First-principles data

Ag at the Σ7 (111) twist grain boundary in fcc Cu, substituting for Cu, 2.58 solute atoms per nm²
functional: LAK + Landauer transport
remark: the same calculation in r2SCAN missed its lab check on pure metals' clean boundaries; the solute changed the boundary's structure; may not be converged
ΔγGB (specific resistance change from the clean GB): 0.016 fΩ m²
specific resistance (resistance × area): 0.121 fΩ m²
average probability of electron reflection: 11.9 %
area-normalised Landauer conductance, G/A: 0.9830 ×10¹⁵ S/m²

W substituting for Al at the Σ5 (310)[001] symmetric tilt grain boundary in CsCl-type RuAl, 1.18 solute atoms per nm²
functional: LAK + Landauer transport
remark: the same calculation in r2SCAN missed its lab check on pure metals' clean boundaries; the solute hardly binds there; the solute's site lies off the boundary plane; may not be converged
ΔγGB (specific resistance change from the clean GB): 0.030 fΩ m²
specific resistance (resistance × area): 2.60 fΩ m²
average probability of electron reflection: 77.2 %
area-normalised Landauer conductance, G/A: 0.2970 ×10¹⁵ S/m²

Al at the Σ3 STGB (boundary plane (111), tilt axis [1-10]) in bcc Mo, on Mo sites, solute coverage 5.82 atoms/nm²
functional: r²SCAN + Landauer transport
remark: this method missed its lab check on pure metals' clean boundaries; may not be converged
ΔγGB (specific resistance change from the clean GB): 0.602 fΩ m²
specific resistance (resistance × area): 1.39 fΩ m²
average probability of electron reflection: 62.7 %
area-normalised Landauer conductance, G/A: 0.4516 ×10¹⁵ S/m²

Al substituting for Si at the (011) twin boundary in MnP-type NiSi, 3.01 solute atoms per nm²
functional: PBEsol + Landauer transport
remark: the same calculation in r2SCAN missed its lab check on pure metals' clean boundaries; the solute hardly binds there; the solute's site lies off the boundary plane; may not be converged
ΔγGB (specific resistance change from the clean GB): 0.47 fΩ m²
specific resistance (resistance × area): 2.25 fΩ m²
average probability of electron reflection: 56.2 %
area-normalised Landauer conductance, G/A: 0.2496 ×10¹⁵ S/m²

Zn occupying Ti sites at the (011) twin plane in C54 TiSi2, solute density 3.53 per nm², axis labels chosen so that a < b < c
functional: PBEsol + Landauer transport
remark: the same calculation in r2SCAN missed its lab check on pure metals' clean boundaries; may not be converged
ΔγGB (specific resistance change from the clean GB): 2.17 fΩ m²
specific resistance (resistance × area): 2.96 fΩ m²
average probability of electron reflection: 64.4 %
area-normalised Landauer conductance, G/A: 0.2177 ×10¹⁵ S/m²

interstitial C at the (8 -9 1 12)/(3 2 -5 -18) asymmetric grain boundary (64°) of hcp Ru, MLIP stability rank 55/106 (rank 1 most stable), solute coverage 0.8 atoms/nm²
functional: LAK + Landauer transport
remark: the same calculation in r2SCAN missed its lab check on pure metals' clean boundaries
ΔγGB (specific resistance change from the clean GB): 0.021 fΩ m²
specific resistance (resistance × area): 0.720 fΩ m²
mean electron reflectivity seen from the (8 -9 1 12) grain: 54.6 %
mean electron reflectivity seen from the (3 2 -5 -18) grain: 56.4 %
area-normalised Landauer conductance, G/A: 0.7710 ×10¹⁵ S/m²

Ti at the symmetric Σ9 (221)[1-10] tilt GB in Rh (fcc), on Rh sites, solute coverage 2.31 atoms/nm²
functional: LAK + Landauer transport
remark: the same calculation in r2SCAN missed its lab check on pure metals' clean boundaries; may not be converged
ΔγGB (specific resistance change from the clean GB): 0.119 fΩ m²
specific resistance (resistance × area): 0.515 fΩ m²
average probability of electron reflection: 54.0 %
area-normalised Landauer conductance, G/A: 1.047 ×10¹⁵ S/m²

Ag at the Σ11 (113)[1-10] symmetric tilt grain boundary in fcc Ir, on Ir sites, solute coverage 8.16 atoms/nm²
functional: r²SCAN + Landauer transport
remark: this method missed its lab check on pure metals' clean boundaries; may not be converged
ΔγGB (specific resistance change from the clean GB): 0.528 fΩ m²
specific resistance (resistance × area): 0.812 fΩ m²
average probability of electron reflection: 62.3 %
area-normalised Landauer conductance, G/A: 0.7667 ×10¹⁵ S/m²

Ti substituting for Al at the Σ3 (112)[1-10] symmetric tilt grain boundary in CsCl-type NiAl, boundary loaded with 1.24 solute atoms per nm²
functional: r²SCAN + Landauer transport
remark: this method missed its lab check on pure metals' clean boundaries; may not be converged
ΔγGB (specific resistance change from the clean GB): 0.13 fΩ m²
specific resistance (resistance × area): 0.420 fΩ m²
average probability of electron reflection: 30.5 %
area-normalised Landauer conductance, G/A: 0.7268 ×10¹⁵ S/m²

Sn substituting for Mo at the (112)[1-10] symmetric tilt grain boundary in C11b MoSi2, 2.44 solute atoms per nm²
functional: LAK + Landauer transport
remark: the same calculation in r2SCAN missed its lab check on pure metals' clean boundaries; may not be converged; sensitive to the cell, as the crystal has few channels
ΔγGB (specific resistance change from the clean GB): -4.4 fΩ m²
specific resistance (resistance × area): 11.9 fΩ m²
average probability of electron reflection: 58.1 %
area-normalised Landauer conductance, G/A: 0.04870 ×10¹⁵ S/m²

O at the asymmetric 31° grain boundary (-5 -3 4)/(-3 2 1) in θ-CuAl2, lowest arrangement found, 1.81 solute atoms per nm²
functional: r²SCAN + Landauer transport
remark: this method missed its lab check on pure metals' clean boundaries
ΔγGB (specific resistance change from the clean GB): 0.127 fΩ m²
specific resistance (resistance × area): 1.13 fΩ m²
mean electron reflectivity seen from the (-5 -3 4) grain: 52.3 %
mean electron reflectivity seen from the (-3 2 1) grain: 50.8 %
area-normalised Landauer conductance, G/A: 0.4584 ×10¹⁵ S/m²

magnesium at a Σ3 (112)[1-10] symmetrical tilt grain boundary in face-centered cubic aluminum, on Al sites, solute coverage 1.28 atoms/nm²
functional: LAK + Landauer transport
remark: the same calculation in r2SCAN missed its lab check on pure metals' clean boundaries; the solute changed the boundary's structure; may not be converged
ΔγGB (specific resistance change from the clean GB): -0.010 fΩ m²
specific resistance (resistance × area): 0.341 fΩ m²
average probability of electron reflection: 32.1 %
area-normalised Landauer conductance, G/A: 0.9426 ×10¹⁵ S/m²